Compound & Space group & System & Method & Remark & Highest Γ-point phonon frequency [cm-1] \\
\hline
BeCdSe2 & Cm, No. 8 & -2.25% biaxial strain in the (010) plane, other dimensions held & r2SCAN & without LO-TO splitting & 530 \\
TiSSe & P-3m1, No. 164 & - & rVV10 & without LO-TO splitting & 348 \\
YZn2Ge & P4/mmm, No. 123 & +1.6% biaxial strain in the (001) plane & HSE06 & without LO-TO splitting & 206 \\
IrPt2Pd & P4/mmm, No. 123 & - & r2SCAN & without LO-TO splitting & 197 \\